Simulation summary

* ZrTi5 (space group P-6m2): PBEsol lattice parameter along the a axis 2.941 Å, c-axis length 14.11 Å, density ρ 5.192 g/cm^3, average nearest-neighbor distance 2.835 Å, smallest first-neighbour distance of zirconium 2.941 Å, distance from zirconium to the furthest atom in its first coordination sphere 3.059 Å
* SnPtS2Se2 (space group P2/m): PBE+D3(BJ) lattice parameter along the a axis 5.420 Å, lattice parameter b 3.734 Å, c-axis length 6.404 Å, density ρ 6.866 g/cm^3, average nearest-neighbor distance 2.478 Å, conventional unit-cell parameter β 91.10 °